First-principles data

otherwise H-terminated Si(001)-2×1, band of the bend of GeH bonded to Cl and two Si (the lower in wavenumber of 2 such; one mode per cell) at the reacting site before the step Cl* + H* → HCl(g) (with one atom from each of two neighbouring top atoms that aren't dimerised (GeH-Cl and GeH-H); each site atom also has an outer H), slab model with a cell area of 2.4 nm² by GGA-PBEsol => vibrational frequency in the harmonic approximation 566 cm-1